The Zn-H pair (Zn$_{\mathrm{Al}}$–H$_{\mathrm{i}}$) in sapphire (aluminum oxide) (net spin 0 μB at charge 0 and 1 μB at charge -1, in a metastable form at charge -1) was studied in HISS + one-dimensional multiphonon theory with HSE06 coupling (remark: one charge is never the lowest (negative U); one vibration describes it poorly; from an extrapolated curve; such values missed their lab check badly, and real capture can be far faster), where its direct multiphonon capture cross-section at 300 K (electron capture at charge 0) equals 1.7e-22 cm².
Within DD-r²SCAN + one-dimensional multiphonon theory with HSE06 coupling, the S-H pair (S$_{\mathrm{N}}$–H$_{\mathrm{i}}$) in alpha-gallium(III) nitride (net spin 0 μB at charge +2 and 1 μB at charge +1) (remark: one charge is never the lowest (negative U); the pair isn't bound at some charges; from an extrapolated curve; near or past the s-wave limit, so it only shows fast capture; such values missed their lab check badly, and real capture can be far faster) is found to have a direct multiphonon capture cross-section at 300 K (electron capture at charge +2) of 1.2e-12 cm².